B20 rhodium silicide, r2SCAN structure | DFT (r2SCAN) | ballistic-limit conductance per cross-sectional area, current crossing the (001) plane 0.0954 ×10¹⁵ S/m² | ballistic-limit conductance per cross-sectional area, current crossing the (110) plane 0.0980 ×10¹⁵ S/m² | ballistic-limit conductance per cross-sectional area, current crossing the (111) plane 0.0997 ×10¹⁵ S/m²
MgPPd5 [P4/mmm] | DFT (r2SCAN) (remark: not checked against measurements) | ballistic-limit conductance per cross-sectional area, current crossing the (001) plane 0.453 ×10¹⁵ S/m² | ballistic-limit conductance per cross-sectional area, current crossing the (100) plane 0.337 ×10¹⁵ S/m² | ballistic-limit conductance per cross-sectional area, current crossing the (110) plane 0.361 ×10¹⁵ S/m² | ballistic-limit conductance per cross-sectional area, current crossing the (101) plane 0.405 ×10¹⁵ S/m² | ballistic-limit conductance per cross-sectional area, current crossing the (111) plane 0.402 ×10¹⁵ S/m² | ⟨G/A⟩ in the ballistic limit, averaged over all plane normals 0.410 ×10¹⁵ S/m²
D019 Al3Y | TASK (remark: not checked against measurements) | ballistic-limit conductance per cross-sectional area, current crossing the (0001) plane 0.569 ×10¹⁵ S/m² | ballistic-limit conductance per cross-sectional area, current crossing the (10-10) plane 0.316 ×10¹⁵ S/m² | ballistic-limit conductance per cross-sectional area, current crossing the (11-20) plane 0.326 ×10¹⁵ S/m² | ballistic-limit conductance per cross-sectional area, current crossing the (10-11) plane 0.491 ×10¹⁵ S/m² | ⟨G/A⟩ in the ballistic limit, averaged over all plane normals 0.424 ×10¹⁵ S/m²
ThCr2Si2-type As2BaRh2, r2SCAN structure | LAK | ballistic-limit conductance per cross-sectional area, current crossing the (001) plane 0.427 ×10¹⁵ S/m² | ballistic-limit conductance per cross-sectional area, current crossing the (100) plane 0.513 ×10¹⁵ S/m² | ballistic-limit conductance per cross-sectional area, current crossing the (110) plane 0.539 ×10¹⁵ S/m² | ballistic-limit conductance per cross-sectional area, current crossing the (101) plane 0.517 ×10¹⁵ S/m² | ballistic-limit conductance per cross-sectional area, current crossing the (111) plane 0.539 ×10¹⁵ S/m²
LaNi2Al3 [Cmcm], r2SCAN structure, axes c < b < a | hybrid DFT (HSE06) | ballistic-limit conductance per cross-sectional area, current crossing the (001) plane 0.349 ×10¹⁵ S/m² | ballistic-limit conductance per cross-sectional area, current crossing the (100) plane 0.425 ×10¹⁵ S/m² | ballistic-limit conductance per cross-sectional area, current crossing the (010) plane 0.379 ×10¹⁵ S/m² | ballistic-limit conductance per cross-sectional area, current crossing the (110) plane 0.403 ×10¹⁵ S/m² | ballistic-limit conductance per cross-sectional area, current crossing the (101) plane 0.360 ×10¹⁵ S/m² | ballistic-limit conductance per cross-sectional area, current crossing the (011) plane 0.340 ×10¹⁵ S/m²
Pd2Si2Sr [I4/mmm], r2SCAN structure | r2SCAN + spin-orbit coupling | ballistic-limit conductance per cross-sectional area, current crossing the (001) plane 0.609 ×10¹⁵ S/m² | ballistic-limit conductance per cross-sectional area, current crossing the (100) plane 0.688 ×10¹⁵ S/m² | ballistic-limit conductance per cross-sectional area, current crossing the (110) plane 0.666 ×10¹⁵ S/m² | ballistic-limit conductance per cross-sectional area, current crossing the (101) plane 0.691 ×10¹⁵ S/m² | ballistic-limit conductance per cross-sectional area, current crossing the (111) plane 0.680 ×10¹⁵ S/m²
LaNi2Sn2 [P4/nmm], r2SCAN structure | LAK | ballistic-limit conductance per cross-sectional area, current crossing the (001) plane 0.449 ×10¹⁵ S/m² | ballistic-limit conductance per cross-sectional area, current crossing the (100) plane 0.594 ×10¹⁵ S/m² | ballistic-limit conductance per cross-sectional area, current crossing the (110) plane 0.607 ×10¹⁵ S/m² | ballistic-limit conductance per cross-sectional area, current crossing the (101) plane 0.591 ×10¹⁵ S/m² | ballistic-limit conductance per cross-sectional area, current crossing the (111) plane 0.600 ×10¹⁵ S/m²
Zr2CS MAX phase [P63/mmc], r2SCAN structure | DFT (r2SCAN) | ballistic-limit conductance per cross-sectional area, current crossing the (0001) plane 0.172 ×10¹⁵ S/m² | ballistic-limit conductance per cross-sectional area, current crossing the (10-10) plane 0.285 ×10¹⁵ S/m² | ballistic-limit conductance per cross-sectional area, current crossing the (11-20) plane 0.283 ×10¹⁵ S/m² | ballistic-limit conductance per cross-sectional area, current crossing the (10-11) plane 0.282 ×10¹⁵ S/m²
As7Ni12Y2 [P-6], r2SCAN structure | hybrid DFT (HSE06) | ballistic-limit conductance per cross-sectional area, current crossing the (0001) plane 0.410 ×10¹⁵ S/m² | ballistic-limit conductance per cross-sectional area, current crossing the (10-10) plane 0.186 ×10¹⁵ S/m² | ballistic-limit conductance per cross-sectional area, current crossing the (11-20) plane 0.187 ×10¹⁵ S/m² | ballistic-limit conductance per cross-sectional area, current crossing the (10-11) plane 0.389 ×10¹⁵ S/m²
IrLuSi [Pnma], r2SCAN structure, axes b < a < c | hybrid DFT (HSE06) | ballistic-limit conductance per cross-sectional area, current crossing the (001) plane 0.165 ×10¹⁵ S/m² | ballistic-limit conductance per cross-sectional area, current crossing the (100) plane 0.111 ×10¹⁵ S/m² | ballistic-limit conductance per cross-sectional area, current crossing the (010) plane 0.177 ×10¹⁵ S/m² | ballistic-limit conductance per cross-sectional area, current crossing the (110) plane 0.162 ×10¹⁵ S/m² | ballistic-limit conductance per cross-sectional area, current crossing the (101) plane 0.146 ×10¹⁵ S/m² | ballistic-limit conductance per cross-sectional area, current crossing the (011) plane 0.184 ×10¹⁵ S/m²
Al4OSi6Sr10 [Immm], r2SCAN structure, axes a < b < c | hybrid DFT (HSE06) | ballistic-limit conductance per cross-sectional area, current crossing the (111) plane 0.115 ×10¹⁵ S/m²
Ir5Sn7 [I4mm], r2SCAN structure | LAK | ballistic-limit conductance per cross-sectional area, current crossing the (001) plane 0.159 ×10¹⁵ S/m² | ballistic-limit conductance per cross-sectional area, current crossing the (100) plane 0.249 ×10¹⁵ S/m² | ballistic-limit conductance per cross-sectional area, current crossing the (110) plane 0.248 ×10¹⁵ S/m² | ballistic-limit conductance per cross-sectional area, current crossing the (101) plane 0.201 ×10¹⁵ S/m² | ballistic-limit conductance per cross-sectional area, current crossing the (111) plane 0.216 ×10¹⁵ S/m²
Cu5Lu [F-43m], r2SCAN structure | r2SCAN + spin-orbit coupling | ballistic-limit conductance per cross-sectional area, current crossing the (001) plane 0.520 ×10¹⁵ S/m² | ballistic-limit conductance per cross-sectional area, current crossing the (110) plane 0.550 ×10¹⁵ S/m² | ballistic-limit conductance per cross-sectional area, current crossing the (111) plane 0.537 ×10¹⁵ S/m²
fluorite-type cobalt disilicide | TASK (remark: not checked against measurements) | ballistic-limit conductance per cross-sectional area, current crossing the (001) plane 0.786 ×10¹⁵ S/m² | ballistic-limit conductance per cross-sectional area, current crossing the (110) plane 0.797 ×10¹⁵ S/m² | ballistic-limit conductance per cross-sectional area, current crossing the (111) plane 0.822 ×10¹⁵ S/m² | ⟨G/A⟩ in the ballistic limit, averaged over all plane normals 0.801 ×10¹⁵ S/m²
TiAl3-type Ga3Nb, r2SCAN structure | hybrid DFT (HSE06) | ballistic-limit conductance per cross-sectional area, current crossing the (001) plane 0.111 ×10¹⁵ S/m² | ballistic-limit conductance per cross-sectional area, current crossing the (100) plane 0.112 ×10¹⁵ S/m² | ballistic-limit conductance per cross-sectional area, current crossing the (110) plane 0.111 ×10¹⁵ S/m² | ballistic-limit conductance per cross-sectional area, current crossing the (101) plane 0.117 ×10¹⁵ S/m² | ballistic-limit conductance per cross-sectional area, current crossing the (111) plane 0.114 ×10¹⁵ S/m²
Hg2Pt [P4/mmm], r2SCAN structure | LAK (remark: the lattice has imaginary phonons at 295 K in one or more functionals) | ballistic-limit conductance per cross-sectional area, current crossing the (001) plane 0.578 ×10¹⁵ S/m² | ballistic-limit conductance per cross-sectional area, current crossing the (100) plane 0.533 ×10¹⁵ S/m² | ballistic-limit conductance per cross-sectional area, current crossing the (110) plane 0.651 ×10¹⁵ S/m² | ballistic-limit conductance per cross-sectional area, current crossing the (101) plane 0.523 ×10¹⁵ S/m² | ballistic-limit conductance per cross-sectional area, current crossing the (111) plane 0.497 ×10¹⁵ S/m²
Ca3AuN [Pm-3m], r2SCAN structure | r2SCAN + spin-orbit coupling | ballistic-limit conductance per cross-sectional area, current crossing the (001) plane 0.219 ×10¹⁵ S/m² | ballistic-limit conductance per cross-sectional area, current crossing the (110) plane 0.267 ×10¹⁵ S/m² | ballistic-limit conductance per cross-sectional area, current crossing the (111) plane 0.291 ×10¹⁵ S/m²
BBaPd4 [Pnma], r2SCAN structure, axes b < a < c | LAK | ballistic-limit conductance per cross-sectional area, current crossing the (111) plane 0.261 ×10¹⁵ S/m²
Cu2La [P6/mmm] | DFT-PBEsol (remark: not checked against measurements) | ballistic-limit conductance per cross-sectional area, current crossing the (0001) plane 0.514 ×10¹⁵ S/m² | ballistic-limit conductance per cross-sectional area, current crossing the (10-10) plane 0.717 ×10¹⁵ S/m² | ballistic-limit conductance per cross-sectional area, current crossing the (11-20) plane 0.743 ×10¹⁵ S/m² | ballistic-limit conductance per cross-sectional area, current crossing the (10-11) plane 0.663 ×10¹⁵ S/m² | ⟨G/A⟩ in the ballistic limit, averaged over all plane normals 0.682 ×10¹⁵ S/m²
Ba2Bi4Cd3 [Cmce], r2SCAN structure, axes a < c < b | r2SCAN + spin-orbit coupling (remark: without dispersion, so weakly bound layers or chains may lie too far apart) | ballistic-limit conductance per cross-sectional area, current crossing the (111) plane 0.212 ×10¹⁵ S/m²
Pt3Sb [I4/mmm], r2SCAN structure | DFT-PBEsol | ballistic-limit conductance per cross-sectional area, current crossing the (001) plane 0.0597 ×10¹⁵ S/m² | ballistic-limit conductance per cross-sectional area, current crossing the (100) plane 0.166 ×10¹⁵ S/m² | ballistic-limit conductance per cross-sectional area, current crossing the (110) plane 0.167 ×10¹⁵ S/m² | ballistic-limit conductance per cross-sectional area, current crossing the (101) plane 0.163 ×10¹⁵ S/m² | ballistic-limit conductance per cross-sectional area, current crossing the (111) plane 0.166 ×10¹⁵ S/m²
LaPtSn [P-62m], r2SCAN structure | hybrid DFT (HSE06) | ballistic-limit conductance per cross-sectional area, current crossing the (0001) plane 0.224 ×10¹⁵ S/m² | ballistic-limit conductance per cross-sectional area, current crossing the (10-10) plane 0.103 ×10¹⁵ S/m² | ballistic-limit conductance per cross-sectional area, current crossing the (11-20) plane 0.106 ×10¹⁵ S/m² | ballistic-limit conductance per cross-sectional area, current crossing the (10-11) plane 0.206 ×10¹⁵ S/m²
D024 ZrPd3 [P63/mmc], r2SCAN structure | hybrid DFT (HSE06) | ballistic-limit conductance per cross-sectional area, current crossing the (0001) plane 0.288 ×10¹⁵ S/m² | ballistic-limit conductance per cross-sectional area, current crossing the (10-10) plane 0.202 ×10¹⁵ S/m² | ballistic-limit conductance per cross-sectional area, current crossing the (11-20) plane 0.200 ×10¹⁵ S/m² | ballistic-limit conductance per cross-sectional area, current crossing the (10-11) plane 0.212 ×10¹⁵ S/m²
YPtGe [Pnma], r2SCAN structure, axes b < a < c | hybrid DFT (HSE06) | ballistic-limit conductance per cross-sectional area, current crossing the (001) plane 0.330 ×10¹⁵ S/m² | ballistic-limit conductance per cross-sectional area, current crossing the (100) plane 0.385 ×10¹⁵ S/m² | ballistic-limit conductance per cross-sectional area, current crossing the (010) plane 0.540 ×10¹⁵ S/m² | ballistic-limit conductance per cross-sectional area, current crossing the (110) plane 0.499 ×10¹⁵ S/m² | ballistic-limit conductance per cross-sectional area, current crossing the (101) plane 0.364 ×10¹⁵ S/m² | ballistic-limit conductance per cross-sectional area, current crossing the (011) plane 0.501 ×10¹⁵ S/m²
Au4Zr [Pnma], r2SCAN structure, axes b < a < c | DFT (r2SCAN) | ballistic-limit conductance per cross-sectional area, current crossing the (111) plane 0.379 ×10¹⁵ S/m²
LaGa6 [P4/nbm], r2SCAN structure | DFT-PBEsol | ballistic-limit conductance per cross-sectional area, current crossing the (001) plane 0.192 ×10¹⁵ S/m² | ballistic-limit conductance per cross-sectional area, current crossing the (100) plane 0.297 ×10¹⁵ S/m² | ballistic-limit conductance per cross-sectional area, current crossing the (110) plane 0.325 ×10¹⁵ S/m² | ballistic-limit conductance per cross-sectional area, current crossing the (101) plane 0.271 ×10¹⁵ S/m² | ballistic-limit conductance per cross-sectional area, current crossing the (111) plane 0.299 ×10¹⁵ S/m²
FeB-type hafnium monosilicide | TASK (remark: not checked against measurements) | ballistic-limit conductance per cross-sectional area, current crossing the (111) plane 0.236 ×10¹⁵ S/m² | ⟨G/A⟩ in the ballistic limit, averaged over all plane normals 0.231 ×10¹⁵ S/m²
LiCaSn [P-6m2], r2SCAN structure | r2SCAN + spin-orbit coupling | ballistic-limit conductance per cross-sectional area, current crossing the (0001) plane 0.163 ×10¹⁵ S/m² | ballistic-limit conductance per cross-sectional area, current crossing the (10-10) plane 0.215 ×10¹⁵ S/m² | ballistic-limit conductance per cross-sectional area, current crossing the (11-20) plane 0.222 ×10¹⁵ S/m² | ballistic-limit conductance per cross-sectional area, current crossing the (10-11) plane 0.214 ×10¹⁵ S/m²
L10 CdPt | RPBE (remark: not checked against measurements) | ballistic-limit conductance per cross-sectional area, current crossing the (001) plane 0.736 ×10¹⁵ S/m² | ballistic-limit conductance per cross-sectional area, current crossing the (100) plane 0.626 ×10¹⁵ S/m² | ballistic-limit conductance per cross-sectional area, current crossing the (110) plane 0.568 ×10¹⁵ S/m² | ballistic-limit conductance per cross-sectional area, current crossing the (101) plane 0.638 ×10¹⁵ S/m² | ballistic-limit conductance per cross-sectional area, current crossing the (111) plane 0.611 ×10¹⁵ S/m² | ⟨G/A⟩ in the ballistic limit, averaged over all plane normals 0.634 ×10¹⁵ S/m²
LaPt5 [P6/mmm], r2SCAN structure | DFT (r2SCAN) | ballistic-limit conductance per cross-sectional area, current crossing the (0001) plane 0.879 ×10¹⁵ S/m² | ballistic-limit conductance per cross-sectional area, current crossing the (10-10) plane 0.542 ×10¹⁵ S/m² | ballistic-limit conductance per cross-sectional area, current crossing the (11-20) plane 0.545 ×10¹⁵ S/m² | ballistic-limit conductance per cross-sectional area, current crossing the (10-11) plane 0.781 ×10¹⁵ S/m²
BaZn5 [Cmcm], r2SCAN structure, axes c < b < a | hybrid DFT (HSE06) | ballistic-limit conductance per cross-sectional area, current crossing the (111) plane 0.421 ×10¹⁵ S/m²
YReB4 [Pbam], r2SCAN structure, axes c < a < b | hybrid DFT (HSE06) | ballistic-limit conductance per cross-sectional area, current crossing the (111) plane 0.214 ×10¹⁵ S/m²